Computed values

HSE06 run on tetragonal PdTi2 [P4/nmm] finished: formation energy from the elements = -0.37 eV/atom
r2SCAN run on cubic Au3MgB [Pm-3m] finished: formation energy from the elements = 0.02 eV/atom
HSE06 run on Ti3Ir2Ga3 [P-62m] finished: formation energy from the elements = -0.79 eV/atom
optPBE-vdW run on rhombohedral Sn3Si4 [R-3m] (remark: doubtful: it includes the strain energy of another functional's geometry) finished: formation energy from the elements = 0.16 eV/atom
r2SCAN run on tetragonal AlRuY2 [P4/mmm] finished: formation energy from the elements = -0.45 eV/atom
HSE06 run on monoclinic Pb3SeTe2 [C2/c] (remark: doubtful: it includes the strain energy of another functional's geometry) finished: formation energy from the elements = -0.50 eV/atom
BEEF-vdW run on orthorhombic InHg2AgSe2S2 [Fmm2] finished: formation energy from the elements = -0.26 eV/atom
r2SCAN-L run on cubic Cu4AuHf [F-43m] finished: formation energy from the elements = -0.24 eV/atom
HSE06 run on Pt3Ag [P4/mmm] finished: formation energy from the elements = 0.01 eV/atom
OFR2 run on tetragonal Al3Co2Ti [P4/mmm] finished: formation energy from the elements = -0.54 eV/atom
optB88-vdW run on orthorhombic PdY [Cmcm] (remark: doubtful: it includes the strain energy of another functional's geometry) finished: formation energy from the elements = -0.97 eV/atom [experimental value: PdY (phase not stated): formation enthalpy = -190 kJ/mol (298 K, high temperature calorimetry)]
r2SCAN-L run on trigonal Mo3HfC2N2 [P3m1] (remark: doubtful: it includes the strain energy of another functional's geometry) finished: formation energy from the elements = -0.42 eV/atom